First-principles data

Calculations on Ti5Pb (space group Cmmm) with r²SCAN yield a θ_D^el of 351.8 K.
Calculations on orthorhombic Zr3Ta5N8 (space group Amm2) with GGA-PBEsol yield a θ_D^el of 586.7 K.
With r²SCAN, we obtain for hexagonal CsLaTe2 (space group P6_3/mmc) a θ_D^el of 159.1 K.
With r²SCAN, we obtain for monoclinic Ba2SrPbTe4 (space group P2/m) (same cell size and shape as Ba2SrCaTe4) a θ_D^el of 183.7 K.
Calculations on MgCd2HgS4 (space group P3m1) with GGA-PBEsol yield a θ_D^el of 214.4 K.
With r²SCAN, we obtain for CsAg2TlSe2 (space group P-3m1) a θ_D^el of 164.5 K.
Calculations on tetragonal Ag3BiSe4 (space group I-42m) with PET-OMat-S (machine-learned potential) yield a θ_D^el of 133.8 K.
With GGA-PBEsol, we obtain for orthorhombic HfZr2Pd4Ge2Si2 (space group Immm) a θ_D^el of 396.4 K.